Computed values

- cubic intermetallic ScAl [Pm-3m, cubic], vacancy-mediated Sb diffusion, on the Al sublattice, in a pair with one Al vacancy: r2SCAN (remark: not checked against measurements) solute-vacancy binding energy (positive if they attract) 0.44 eV
- gaseous InCl3(CO)⁻, doublet, in loosely held pieces, anion of: carbonyltrichloroindium: ωB97X-D3(BJ) zero-point energy 0.227 eV, lowest harmonic wavenumber 16 cm-1, highest harmonic wavenumber 2220 cm-1